Calculated properties

[r2SCAN+D3(BJ)] S3Se3TiZr2 (space group R3), uniaxial strain ε = -0.5% along [11-20]: atomic volume = 22.8 Å³/atom
[HSE06] Ta-Pt-Pd compound Ta4Pt5Pd (space group P4/mmm), uniaxial strain ε = +3% along [100] (remark: doubtful): strain energy per atom = 15.94 meV/atom